DFT results

| formula | symmetry | system | method | remark | bulk modulus [GPa] | lab value |
|---|---|---|---|---|---|---|
| Al3Ga4As7 | P1 | - | GFN1-xTB (tight binding) | - | 61 | - |
| Mg2Ga2O2Se3 | P-3m1 | - | SevenNet-l3i5+D3(BJ) (machine-learned potential) | - | 38 | - |
| Zr2MnIr2CoAl2 | P-4m2 | - | MACE-MPA-0 (machine-learned potential) | - | 171 | - |
| Lu2CaO4 | Fd-3m | - | CAM-B3LYP | - | 129 | - |
| FeB2 | P6/mmm | cell parameters taken from TaB2 | DFT (PBEsol) | - | 97 | - |
| Sc5Pt4Hg | P4/mmm | - | MACE-MPA-0 (machine-learned potential) | - | 112 | - |
| β-TeO3 | - | - | r2SCAN meta-GGA | - | 114 | - |
| Ag2HgSnS4 | Ama2 | - | SevenNet-l3i5 (machine-learned potential) | - | 49 | - |
| gamma-MnO2 | C2/m | - | r2SCAN meta-GGA | not the ground state | 179 | MnO2 (phase not stated): bulk modulus = 340 GPa (polycrystal, adiabatic, Birch-Murnaghan fit, initial density 4.31 g/cm3, shock-wave Hugoniot) |
| SnAg4Sc5 | P4/mmm | - | r2SCAN meta-GGA | - | 85 | - |
| PdNi3PtZr | Cc | - | EAM (force field) | - | 193 | - |
| AgRh2Ge | Pm-3m | - | DFT (PBEsol) | - | 196 | - |
| Al3Rh2Ru | P-3m1 | - | SevenNet-l3i5 (machine-learned potential) | - | 197 | - |
| Ni2CoMoSi5 | Imm2 | - | PET-OMat-S (machine-learned potential) | - | 158 | - |
| PbCaTeO6 | P312 | cell parameters taken from SrPbTeO6 | r2SCAN meta-GGA | - | 66 | - |
| Ni2PtMo6 | P-3m1 | - | EAM (force field) | - | 108 | - |
| Pb2AuPt | P-3m1 | - | DFT-LDA | - | 97 | - |
| ZrGd3O | P-4m2 | - | MACE-MPA-0 (machine-learned potential) | - | 83 | - |
| In6NPAs4 | Pm | - | MACE-MPA-0 (machine-learned potential) | - | 61 | - |
| C22H15Br2O6P | P1 | - | SevenNet-0+D3(BJ) (machine-learned potential) | - | 12 | - |
| Co4Mn3Ge | P4/mmm | - | SevenNet-l3i5 (machine-learned potential) | doubtful: it relaxed to a cell whose proportions differ from the given one's by over 8% | 145 | - |
| ZnSiPBi | Cc | - | MACE-MPA-0 (machine-learned potential) | - | 60 | - |
| YZn2Al | P63/mmc | - | DFT (PBEsol) | - | 80 | - |
| HfZr2Pt2NiAl3 | Ima2 | - | SevenNet-l3i5 (machine-learned potential) | - | 145 | - |
| GaLiTl2F6 | Fm-3m | - | DFT (PBEsol) | - | 52 | - |
| CaPdGe | P21/c | on the lattice of CaPdSi | r2SCAN meta-GGA | - | 82 | - |
| Ga5Ir2 | C2/c | - | PET-OMat-S (machine-learned potential) | - | 103 | - |
| Lu3CaSe4 | Cmmm | - | r2SCAN meta-GGA | - | 81 | - |
| zinc-blende CdSe | F-43m | - | DFT-LDA | - | 58 | CdSe (P63mc): bulk modulus = 53 GPa |
| Ga2Ba3Ge2 | Immm | - | PET-MAD-S 1.6 (machine-learned potential) | - | 37 | - |
| ScAl3N4 | R3m | - | r2SCAN meta-GGA | - | 189 | - |
| SrIn2CdCl6 | R3 | on the lattice of CaIn2CdCl6 | PET-OMAD-S (machine-learned potential) | - | 29 | - |